Calculated properties

rhombohedral Ir4P4Se3S in R3 was studied in evGW0@PBEsol, where its calculated E_gap equals 1.91 eV.